r²SCAN+rVV10 shifted to the HSE06 gap gives C10H12N2O11S2U (P-1) a real part of the refractive index at 589 nm with the electric field 28° off the b axis of 1.63, a refractive index n at 7° from [100] (λ = 589 nm) of 1.76 and a n at 589 nm along the indicatrix axis 18° from the crystallographic c axis of 1.85. r²SCAN+rVV10 shifted to the HSE06 gap gives C6H12CuN2O8 (Fdd2) a refractive index along the a axis at 589 nm of 1.52, an index of refraction along b at a wavelength of 589 nm of 1.69 and an index of refraction for c-polarized light (589 nm) of 1.62. r²SCAN shifted to the HSE06 gap gives CsSc(SeO3)2 (Pnma, no. 62) a refractive index along the a axis at 589 nm of 1.84, an index of refraction along b at a wavelength of 589 nm of 1.87 and an index of refraction for c-polarized light (589 nm) of 1.74. r²SCAN+rVV10 shifted to the HSE06 gap gives CaCuCrTe3 (P2_1/m, no. 11) a refractive index n at 35° from [100] (λ = 589 nm) of 3.14, an index of refraction along b at a wavelength of 589 nm of 3.40 and a n at 589 nm along the indicatrix axis 48° from the crystallographic c axis of 3.91. r²SCAN shifted to the HSE06 gap predicts that Er211 (BaEr2CuO5) (Pnma, no. 62) has a refractive index along the a axis at 589 nm of 2.08, an index of refraction along b at a wavelength of 589 nm of 2.07 and an index of refraction for c-polarized light (589 nm) of 1.98. r²SCAN shifted to the HSE06 gap gives α-nickel(II) sulfide (P6_3/mmc, no. 194) a refractive index at 589 nm (E ⊥ c) of 4.09 and an index of refraction for c-polarized light (589 nm) of 4.19. r²SCAN+rVV10 shifted to the HSE06 gap gives K2CeAcTe4 (P2/m, no. 10) a n(589 nm, E ⊥ ab) of 2.28, an index of refraction along b at a wavelength of 589 nm of 2.43 and a refractive index along the a axis at 589 nm of 2.43. r²SCAN shifted to the HSE06 gap gives K2Pt(NO2)4Cl2 (P2_1/c, no. 14) an index of refraction along b at a wavelength of 589 nm of 1.86, a n at 589 nm along the indicatrix axis 39° from the crystallographic c axis of 1.89 and a refractive index n at 12° from [100] (λ = 589 nm) of 2.06. When K2Pt(NO2)4Cl2 (phase not stated) is measured, the refractive index is 1.756 (single crystal, middle principal value, isomer with Cl trans to NO2). r²SCAN shifted to the HSE06 gap predicts that Ca3TeO4Br2 (Amm2, no. 38) has a refractive index along the a axis at 589 nm of 1.96, an index of refraction along b at a wavelength of 589 nm of 1.96 and an index of refraction for c-polarized light (589 nm) of 1.85. r²SCAN shifted to the HSE06 gap predicts that EuBi2O4Br (P4/mmm, no. 123) has a refractive index at 589 nm (E ⊥ c) of 2.35 and an index of refraction for c-polarized light (589 nm) of 2.25. r²SCAN shifted to the HSE06 gap predicts that Na4NpS5 (I4/m, no. 87) has a refractive index at 589 nm (E ⊥ c) of 2.81 and an index of refraction for c-polarized light (589 nm) of 2.89. r²SCAN shifted to the HSE06 gap gives LiCu2SbS4 (I-42m, no. 121) a refractive index at 589 nm (E ⊥ c) of 2.87 and an index of refraction for c-polarized light (589 nm) of 3.66.